Computed values

[r2SCAN meta-GGA] AgW3 in Fm-3m (remark: doubtful: it includes the strain energy of another functional's geometry): mixing energy relative to W and Ag in the Im-3m structure = 722.9 meV atom⁻¹